Calculated properties

Within r²SCAN+rVV10, a shorted capacitor of tetragonal (P4mm) PbTiO3 (001) between Au(001) electrodes (16 cation planes thick, ending in TiO2 below and PbO above, fcc Au strained to fit the film, abrupt single-domain model, polarized toward the top interface, reached by spontaneous reversal from the opposite polarity, planes counted from the interface that the polarization points away from) (remark: not checked against measurements; the electrode is strained by up to 5.7%) is found to have a mean net Bader charge on the cations of cation layer 13 of 2.31 e, a mean net Bader charge on the cations of cation layer 14 of 1.43 e, a mean net Bader charge on the cations of cation layer 15 of 2.30 e and a mean net Bader charge on the cations of cation layer 16 of 1.21 e.
Within r²SCAN+rVV10, a shorted capacitor of tetragonal (P4mm) PbZr0.5Ti0.5O3 (001) between Co-ended CoAl(001) electrodes (17 cation planes thick, ending in PbO, ordered alloy, CsCl-type CoAl strained to fit the film, abrupt single-domain model, planes counted from the interface that the polarization points away from) (remark: not checked against measurements) is found to have a mean net Bader charge on the cations of cation layer 13 of 1.40 e, a mean net Bader charge on the cations of cation layer 14 of 2.46 e, a mean net Bader charge on the cations of cation layer 15 of 1.40 e, a mean net Bader charge on the cations of cation layer 16 of 2.44 e and a mean net Bader charge on the cations of cation layer 17 of 0.85 e.